Crystal  Space group  Case  Theory  Remark  EA [eV]  measured
MgB9N  R-3m  (01-12) face, terminated by Mg (out of MgN), with N (out of MgN) and B beneath, from the bulk band edges  HSE06  -  2.8  -
neodymium nickel gallium sulfide (Nd3NiGaS7)  P6_3  (10-10) face, terminated by half a plane of Ni, with 2 S beneath, from the bulk band edges  r²SCAN  4f levels left out  4.2  -
Ba2MnS3  Pnma  (101) surface, ending in Mn over 2 S, from the bulk band edges  HSE06  -  2.6  -
Y2Cu(SO4)2(TeO3)2  P-1  (010) surface, ending in O over O and Te, from the bulk band edges  HSE06  -  4.0  -
As2SeS2  P2_1/c  (101) face, AsSeS-terminated, with As2S2 beneath, from the bulk band edges  r2SCAN+rVV10  -  4.7  -
C12H8N4S4Zn  C2/c  (100) face, S-terminated, with CH beneath, from the bulk band edges  r2SCAN+rVV10  -  3.6  -
gadolinium yttrium oxide (Gd5Y3O12)  I2_12_12_1  (101) face, GdO2-terminated, with Y2O beneath, from the bulk band edges  HSE06  -  0.5  -
Mg3SeS2  Immm  (103) face, Mg3SeS2-terminated, with Mg3SeS2 beneath, from the bulk band edges  HSE06  -  2.4  -
Pr2SiO4(CN2)  P-1  (001) face, ON-terminated, with Pr beneath, from the bulk band edges  r²SCAN  4f levels left out  1.3  -
3C-carborundum  F-43m  (100) face, C-terminated, with Si beneath, from the bulk band edges  r²SCAN  -  4.1  SiC (3C, F-43m): electron affinity 3.8 eV
Zn2AlO2N  Cmc2_1  (100) face, ZnO-terminated, with AlN beneath, from the bulk band edges  r²SCAN  -  3.6  -
GaZr2(PO4)3  R-3c  (10-14) face, ZrO2-terminated, with O beneath, from the bulk band edges  HSE06  -  1.2  -